We ran r2SCAN on Ba6Sc2Al3IrO15 [P-6m2] and found that its ΔH<sub>f</sub> is -3.08 eV/atom. When Mg<sub>27</sub>PtSe<sub>26</sub> (magnesium platinum selenide) [F-43m] is calculated with HSEsol, the ΔH<sub>f</sub> is -1.34 eV/atom. When Sn3GeO8 [C2/c] is calculated with r2SCAN, the ΔH<sub>f</sub> is -1.82 eV/atom. We ran r2SCAN+rVV10 on CsAg<sub>2</sub>VSeS<sub>3</sub> [Pna2<sub>1</sub>] and found that its ΔH<sub>f</sub> is -0.80 eV/atom.